Calculated properties

Task: estimate the HSE06 result for SiAsH (P2$_1$3).
Answer: calculated electronic band gap 2.95 eV

Q: What does PBE give for Heusler Au2ZrIn (Fm-3m)?
A: The volumetric mass density is 12.56 g cm⁻³, the energy relative to the most stable decomposition products is 19 meV per atom, the E$_{coh}$ is 4.12 eV per atom and the density of states at the Fermi level is 0.34 per eV per atom.

Task: estimate the r2SCAN+U result for Fe2CrMoO6 (R3).
Answer: maximum local magnetic moment 3.89 Bohr magnetons, J$_s$ 0.44 T and E(lowest non-FM order) − E(FM) -193.7 meV per magnetic atom

Q: What does r²SCAN give for VReTcP (I$\bar{4}$)?
A: The shear modulus is 109 GPa and the modulus of elasticity in tension is 291 GPa.

Task: estimate the r²SCAN result for VCoNi (Imm2).
Answer: V/N 11.2 Å3/atom

Task: estimate the r²SCAN result for Sc$_7$Co$_2$Te$_2$ (Imm2) (spin-restricted).
Answer: V/N 21.3 Å3/atom

Task: estimate the HSE06 result for KBa$_3$MgSb$_3$ (Pm).
Answer: calculated electronic band gap 1.38 eV

Task: estimate the r²SCAN result for ZrTaN$_3$ (Cmcm).
Answer: volumetric mass density 9.34 g cm⁻³, E$_{coh}$ 7.12 eV per atom and density of states at the Fermi level 0.04 per eV per atom

Q: What does r²SCAN give for KCrS (P4/nmm)?
A: The net spin moment is 0.00 μB/atom.

Task: estimate the r2SCAN+U result for K2Tl2Ni3Cl10 (C2/m).
Answer: V/N 25.1 Å3/atom

Task: estimate the LDA result for hexasodium disilicate (P1).
Answer: net spin moment 0.00 μB/atom

Q: What does r2SCAN+U give for MgTiSiO5 (C2/c)?
A: The E$_{form}$ is -3.17 eV per atom.

Task: estimate the HSE06 result for Pb2InTaO6 (Fm-3m).
Answer: calculated electronic band gap 3.73 eV

Q: What does PBE+U linear response, Monte Carlo give for VO (C2/m) (transition: Néel)?
A: The AFM transition temperature T_N from linear-response J$_{ij}$ is 724 K.

Task: estimate the r²SCAN result for NaTl$_2$ (Fd$\bar{3}$m).
Answer: volumetric mass density 7.61 g cm⁻³, energy relative to the most stable decomposition products 93 meV per atom, E$_{coh}$ 1.79 eV per atom and density of states at the Fermi level 0.38 per eV per atom

Task: estimate the HSE06 result for KPrSiSe$_4$ (P2$_1$) (remark: 4f levels left out).
Answer: calculated minimum direct band gap 3.11 eV